Simulation summary

Compound, Symmetry, System, Functional, Ionization energy [eV]
(11-20) CuPt-ordered In0.5Ga0.5Sb surface, R3m, 4.5 Å film, PBE, 4.83
SrH2, Fm-3m, "(110) surface, 8.3 Å film", HSE06, 3.99